First-principles data

Task: estimate the DFT-LDA result for ZrTi₃N₄Cl₄ (Cmm2, orthorhombic).
Answer: computed E_gap 0.7 eV

Task: estimate the optB86b-vdW result for PbGa (R-3m).
Answer: heat of formation 0.1 eV per atom

Q: What does PET-OMAD-S (machine-learned potential) give for Li₂TaSbO₆ (P4/m, tetragonal)?
A: The lowest zone-centre optic mode frequency (negative when imaginary) is -179.0 cm^-1.

Q: What does MEAM (force field) give for FeCoMn2 (F-43m) (+2% biaxial strain in the (111) plane)?
A: The cell volume per atom is 12 Å^3/atom.